Simulation summary

ring-closed C(C(CH3)2)CHCHC(CH3)(O)CHCH adsorbed on ruthenium (10-11); rev-vdW-DF2; minimum adsorbate–surface C–Ru distance: 2.14 Å; minimum adsorbate–surface O–Ru distance: 2.04 Å; longest C-C bond length in the adsorbate: 1.53 Å; C–O bond length in the adsorbate: 1.46 Å